Calculated properties

Calculations on ordered In<sub>0.4</sub>Ga<sub>0.6</sub>P<sub>0.4</sub>As<sub>0.6</sub> (Imm2) with LDA (remark: doubtful: the gap is so narrow that the bands may be crossed or inverted) yield a calculated lowest direct band-gap energy E<sub>dir</sub> of 0.111 eV.
With HSE06@PBE, we obtain for the (11-20) face of ordered Ba<sub>0.5</sub>Sr<sub>0.5</sub>F<sub>2</sub> (R-3m) (thickness t = 6.4 Å) an ionization potential (IP) of 8.0 eV.
With PBEsol, we obtain for the S<sub>C</sub><sup>0</sup> defect in Al<sub>2</sub>CS (R3m) (28 atoms per supercell) an average outward movement of the atoms coordinating the defect site of 0.349 Å and a largest displacement magnitude among host-lattice atoms of 0.387 Å.
With PBE, we obtain for the (11-20) face of ordered Zr<sub>0.5</sub>Ti<sub>0.5</sub>C (R-3m) (thickness t = 4.8 Å) a vacuum work function of 3.7 eV.
Calculations on the v<sub>P</sub><sup>0</sup> defect (next to 4 Al) in ordered In<sub>0.5</sub>Al<sub>0.5</sub>P<sub>0.5</sub>Sb<sub>0.5</sub> (P-4m2) (32-atom supercell, referenced to the pure elements) with PBEsol yield a formation energy E<sub>f</sub> of 3.2 eV.
With PBEsol, we obtain for a slab model of the (010) surface of NiSi (~8 Å thick, outermost Ni replaced by Pt) a near-Fermi-level density of states (DOS, window half-width ≈ 0.2 eV) of 0.218 states/eV per atom.
With r2SCAN, we obtain for the (010) surface of HfMoO5 (Cm) (5.7 Å film) a CBM depth below vacuum of 4.5 eV.
Calculations on the (10-10) face of hexagonal close-packed Os (thickness t = 14.2 Å) with PBEsol+SOC yield a vacuum work function of 5.2 eV. When the (10-10) surface of Os (P63/mmc) is measured, the work function is 5.34 eV (single crystal, (10-10) face).
With PBE, we obtain for the v<sub>Ga</sub><sup>0</sup> defect (site 1 of 4) in AlGa<sub>4</sub>InP<sub>6</sub> (P3m1) (36 atoms per supercell) (remark: doubtful: the moment doesn't fit the electron count, so bands are partly filled on this k-mesh) a cell spin magnetic moment of 0.851 μB and a maximum site-projected spin moment of 0.092 μB.
Calculations on the (010) surface of TiTaNbC3 (Imm2) (4.4 Å film) with MACE-MPA-0 (machine-learned potential) yield a surface energy of 2.0 J m⁻².
Calculations on SnGe<sub>4</sub>CSi<sub>14</sub> (P1) with PBEsol yield a calculated energy gap of 0.2 eV.
Calculations on the (11-20) face of BAlN<sub>2</sub> (P3m1) (thickness t = 8.6 Å) with MS2 yield a calculated lowest direct band-gap energy E<sub>dir</sub> of 2.927 eV.
Calculations on Ti3TaNb2C6 (P2/m) with r2SCAN yield an average bond length from Ta to its 6 closest atoms of 2.213 Å and an average bond length from Nb to its 6 closest atoms of 2.216 Å.
With PBEsol, we obtain for the Ti<sub>Al</sub> defect (site 1 of 2) in Al<sub>2</sub>InScO<sub>6</sub> (R3) (site fraction 1/8) (remark: doubtful) a cell spin magnetic moment of 0.926 μB.
Calculations on a 2D slab of bulk Janus 3R-MoSSe (1 monolayer) with PBE+D3(BJ) yield a mean nearest-neighbor separation of 2.447 Å, a z<sub>max</sub> − z<sub>min</sub> of the atomic positions of 3.245 Å and a unit cell dimension a of 3.217 Å.
With PBE, we obtain for Mg substituting for In in InAl2GaO6 (R3) (1 in 4) a substitution energy E<sub>sub</sub> of -0.8 eV.